Computed values

optB86b-vdW predicts that ZrN in P63/mmc has a density of states within about 0.4 eV of the Fermi energy of 0.282 states/eV per atom.